Calculated properties

## Ge<sub>4</sub>Sn (Cm), Sb<sub>Sn</sub> (site 1 of 2), 1 in 6
PBE+D3(BJ) results
computed gap between filled and empty levels: 0.000 eV